Q: What does r²SCAN give for Ta4FeCu (110) [P4/mcc]?
A: The surface energy per unit area is 2.90 J/m².

Q: What does r²SCAN give for the (111) surface of Mn3Os13 [Amm2]?
A: The surface energy per unit area is 2.63 J/m².

Task: estimate the r²SCAN result for the (114) surface of CuZn7Sn8As16 [I-4].
Answer: surface energy per unit area 0.69 J/m²

Task: estimate the r²SCAN result for PtSnTe (010) [Pca2_1].
Answer: surface energy per unit area 0.51 J/m²